At the BEEF-vdW level, a neutral Cu interstitial (Cu_i) in monoclinic MgMn2Cl6 (space group C2/m, #12) (36-site supercell) (remark: not the ground state) shows a net spin moment of the cell of 39 μB and a largest spin moment on one atom of 4.446 μB.
According to r²SCAN, the (100) surface of monoclinic La6RuTe5 (space group C2/m, #12) (thickness t = 11.0 Å) has a mean distance to the nearest neighbour of 2.998 Å, a distance between the film's outermost nuclei of 10.46 Å and a shortest distance between two atoms of 2.714 Å.
According to r²SCAN+SOC, a neutral Au vacancy in CaAuCuGe2 (space group I-4m2) (25-atom cell) has a density of states within about 0.4 eV of the Fermi level of 0.358 states/eV per atom.
According to HSE06, a Mg atom occupying a Na lattice site (Mg_Na) (6-fold site) in tetragonal Na5LaW4O16 (space group I41/a, #88) (1 out of 10) has a calculated widest gap near the Fermi level of 4.008 eV, a calculated gap between filled and empty levels of 1.728 eV and a net spin moment of the cell of 1 μB.